Computed values

crystal & symmetry & system & method & static permittivity \\
\hline
Ga$_2$AlP$_2$As & No. 119 & - & PBEsol & 12.7 \\
CaSc2ZrO6 & R3 & +3.6% shear strain between [11-20] and [0001] & r2SCAN & 17.6 \\